Computed values

## Na3USn2Te6 (C2/m)
HSE06 results
remark: HSE06's gap comes out well under the semilocal one, so its electrons may have settled in another state
calculated band gap: 0.0 eV